Simulation summary

## Pd₃Cu₂Au₈ [P2/m]
r2SCAN results
mean atomic volume: 16.4 Å³/atom